First-principles data

r2SCAN+rVV10 run on (2×1)-reconstructed Ge(100) surface with each dimer atom capped by a single I, etch step (*Ge)2(*GeI)GeI + H2O(g) → (*Ge)2(*GeI)Ge(OH) + HI(g) (H2O replacing I), 1.28 nm² surface cell finished: Ge-O distance at the transition state (a bond that the reaction forms) = 1.96 Å, I-H distance at the transition state (a bond that the reaction forms) = 2.12 Å, scissile O–H bond length in the transition structure = 1.05 Å, scissile Ge–I bond length in the transition structure = 3.41 Å